Simulation summary

At the r2SCAN level, the Σ3 (55-1)/(117)[1-10] asymmetric tilt grain boundary in rock-salt MgO shows a nearest-neighbor Mg-Mg distance of 2.53 Å, a shortest Mg-O distance of 1.87 Å and a nearest-neighbor O-O distance of 2.75 Å.